Computed values

With PBEsol on HSE06 geometries, we obtain for substitutional Ag on the Zn site next to a vacant Zn site in zinc(II) oxide (charge 0, spin 1/2, about Cs symmetry, nucleus: Zn with 4 O at 1.97 to 1.98 Å, 2.99 Å from the atom with the most spin) (remark: not a gapped ground state in this method) a ⁶⁷Zn quadrupolar coupling constant C_Q of -0.35 MHz and a spin-up minus spin-down electron count in the atom's Voronoi cell of 0.000 electrons.
With DD-PBE0 on HSE06 geometries, we obtain for substitutional O on the N site next to substitutional Zn on the Al site in aluminum nitride (charge +1, spin 1/2, about Cs symmetry, nucleus: Zn with 3 N at 1.92 to 2.13 Å and 1 O at 2.15 Å, part of the defect, 2.13 Å from the atom with the most spin) a ⁶⁷Zn quadrupolar coupling constant C_Q of -44.9 MHz and a spin-up minus spin-down electron count in the atom's Voronoi cell of 0.054 electrons.